DFT results

Within rev-vdW-DF2, atomic O on the Si-terminated C49-TiSi2(021) surface (axes a < c < b, the most weakly bound atom of an adsorbed layer of 4.9 O atoms/nm² (4 per cell), with the others left on the surface, most stable site) (remark: the real surface would probably be partly covered by its own adatoms) is found to have a perpendicular height of oxygen measured from the outermost atoms of the clean surface of 0.58 angstrom, a nearest-neighbor O–Si distance of 1.76 angstrom, a nearest-neighbor O–Ti distance of 2.25 angstrom, a d(O–O) to the nearest other atom of the adlayer of 2.73 angstrom and a Bader charge on O of -1.56 e.